With DFT (LDA), we obtain for monoclinic YClBr$_{2}$ (No. 12) (remark: doubtful: it includes the strain energy of another functional's geometry) a formation energy from the elements of -2.3 eV per atom.
With MS0, we obtain for Tl3SeF (P21/m) (remark: doubtful: it includes the strain energy of another functional's geometry) a formation energy from the elements of -0.8 eV per atom.
With AM05, we obtain for tetragonal Nb$_{5}$S$_{4}$ (No. 87) (remark: doubtful: it includes the strain energy of another functional's geometry) a formation energy from the elements of -1.0 eV per atom.
Calculations on monoclinic TaMo$_{3}$Se$_{6}$Te$_{2}$ (No. 8) with DFT-r2SCAN (remark: doubtful: it includes the strain energy of another functional's geometry) yield a formation energy from the elements of -0.6 eV per atom.
Calculations on orthorhombic Zr$_{2}$CoSi (No. 26) with SevenNet-l3i5 (machine-learned potential) yield a formation energy from the elements of -0.7 eV per atom.
Calculations on RbMgMnCl6 (C2) with DFT-HSE06 yield a formation energy from the elements of -1.7 eV per atom.
Calculations on trigonal SrLa$_{2}$ (No. 164) with r2SCAN+D4 yield a formation energy from the elements of 0.1 eV per atom.
With r2SCAN+D3(BJ), we obtain for monoclinic Mo$_{2}$VS$_{3}$Se$_{3}$ (No. 8) a formation energy from the elements of -0.9 eV per atom.